First-principles data

| crystal | space group | system | method | remark | result |
|---|---|---|---|---|---|
| Si2N2O | Cmc21 | Al on Si's site next to Al on Si's site, charge +1, spin 3/2, about C1 symmetry, nucleus: Si with 1 O at 1.61 Å and 3 N at 1.70 to 1.77 Å, 3.51 Å from the atom with the most spin | HSE | the isotropic part lacks core polarization | Si-29 contact hyperfine constant 8.86 MHz; ²⁹Si anisotropic hyperfine parameter b (with A∥ = a + 2b) -0.14 MHz |
| clean W(110) | - | Ti atom (in Cl2Ti; bonded to 2 Cl, and to 4 W of the surface) of the adsorbed product of the step TiCl3* → TiCl2* + Cl* (earlier: TiCl4 dissociates at its bond to Cl), at a coverage of 0.88/nm² | r²SCAN on r²SCAN+rVV10 geometries | the product may have lower forms | ground-state Bader charge of Ti 1.26 e; QTAIM charge of Ti in the presence of the core hole, including the hole's charge 0.89 e; gain in QTAIM electron population of the adsorbate due to the core hole (exaggerates the charge transfer) 1.31 |
| short-circuited TiN(111)/AlN(0001)/TiN(111) capacitor with a wurtzite film and Ti-terminated electrodes | - | 8 cation planes thick, rock-salt TiN strained to fit the film, abrupt single-domain model, with 1 N added for each outermost cation at its top interface, polarized toward the top interface | spin-polarized r²SCAN+rVV10 on geometries relaxed without spin | not checked against measurements; includes any change in the interface's reconstruction | uncorrected E_form relative to the stoichiometric interface, with the nitrogen chemical potential set by N2 at 0 K -3.03 eV per N added |
| amorphous In-Ga-Zn oxide (In:Ga:Zn = 2:1:3) | - | O atom (bonded to 2 In and 2 Zn; 3.70 Å from the defect) at an O vacancy (charge +2; the missing O was bonded to 3 In and 1 Zn; nearest metals Zn at 2.1 Å, In at 2.2 Å, In at 2.4 Å, In at 2.6 Å and In at 3.5 Å) | r²SCAN | such values missed their lab check; a learned potential made the glass; includes a lasting rearrangement of the glass | C_Q (e²qQ/h) of ¹⁷O -2.58 MHz; quadrupolar asymmetry parameter η_Q 0.14 |
| Si2CN4 | Aea2 | Zr on Si's site | r²SCAN | - | Q_Bader(Zr), q = 0 2.43 e; Q_Bader(Zr), q = -2 2.34 e; Q_Bader(Zr), q = -3 2.11 e |
| a-InZnO (In:Zn = 2:1) | - | In atom (bonded to 5 O; to 6 O without the defect; 2.38 Å from the defect) at an O vacancy (charge +2; the missing O was bonded to 2 In and 2 Zn; nearest metals Zn at 2.1 Å, In at 2.4 Å, Zn at 2.5 Å, In at 2.7 Å and In at 3.2 Å) | r²SCAN | not checked against measurements; a learned potential made the glass; without the cell's charged background, about 0.2 eV higher per unit of positive charge; with the core hole its sign may differ | ΔE_B(In 1s, initial state) with respect to the pristine-film In average 0.29 eV; initial-state contribution to the In 1s binding energy shift, referenced to the same atom with no defect present 0.59 eV |
| ordered Hf0.5Zr0.5O2 | Pc, monoclinic | W–C complex (W_Hf–C_O), polar orthorhombic phase, Hf and Zr in alternate (001) planes, charge -1, spin 1/2, on the O site with 1 Hf and 2 Zr at a mean 2.11 Å, about C1 symmetry, nucleus: Hf with 7 O at 2.03 to 2.28 Å, 3.75 Å from the atom with the most spin | r²SCAN on HSE06 geometries | hardly checked against measurements for such a metal; the isotropic part lacks core polarization | ¹⁷⁷Hf Fermi contact hyperfine interaction 2.07 MHz; axial part (A∥ − A_iso)/2 of the ¹⁷⁷Hf hyperfine tensor 0.35 MHz |
| a-GaZnO (Ga:Zn = 1:2) | - | O atom (bonded to 4 Zn; 3.63 Å from the defect) at an O vacancy holding two H (charge 0; as two H on metals; the missing O was bonded to 4 Zn; nearest metals Zn at 1.6 Å, Zn at 1.8 Å, Zn at 2.3 Å, Zn at 2.6 Å and Zn at 3.4 Å) | HSE06 on r²SCAN geometries | such values missed their lab check; a learned potential made the glass | C_Q (e²qQ/h) of ¹⁷O 3.06 MHz |
| Nb2O5 (amorphous) | - | one Kr atom, at one cell's bottleneck, in a ring of 7 Nb and 7 O atoms, centred 1.97 Å from the nearest atom of the undisturbed glass, closest contact Kr to O 2.72 Å, at the transition state | r²SCAN+rVV10 | a learned potential made the glass; bonds of the glass change | Bader effective charge of krypton 0.03 e; maximum host-atom displacement 1.15 Å; strain energy of the glass network 2.18 eV |
| ordered Mg0.25Zn0.75Se | P-43m, cubic | S substituting for Se, chemically ordered alloy | HSE | - | nearest-neighbour S–Zn distance, charge state 0 2.37 Å; off-centre displacement of the S atom at charge 0 0.00 Å |
| the reaction CH3CH2I* → CH3CHI* + H* on Mo(110) precovered with 2.3 acac per nm² | - | 1.75 nm² cell, acac: acetylacetonate | harmonic transition-state theory on rev-vdW-DF2 | this method missed its lab check on clean surfaces' barriers; the layer has a lower arrangement that the search missed | log10 k_f(200 °C) in s⁻¹ 3.1; log10 k_f(300 °C) in s⁻¹ 4.7; log10 k_f(400 °C) in s⁻¹ 5.8 |
| SiO2(101) (α-cristobalite, 4.9 single silanols/nm²) | - | band of the rock of CH3 bonded to Si (the highest in wavenumber of 3 such; 2 modes per cell) at the reacting site after the step O-H* + SiMe3(OMe) → O-SiMe2(OMe)* + CH4, in-plane cell area of 1.6 nm² | r²SCAN+rVV10 | not checked against measurements; the product may have lower forms | IR intensity per cell from the dynamic dipole normal to the surface 21 km/mol |